Computed values

| formula | space group | case | functional | remark | ΔEf [eV] |
|---|---|---|---|---|---|
| ordered Si0.5Ge0.375Sn0.125 | Cmm2, No. 35 | V_Si[0] (next to 2 Ge and 2 Si), 32 atoms per supercell, pure elements as reference | LDA | doubtful: it includes the strain energy of another functional's geometry | 2.95 |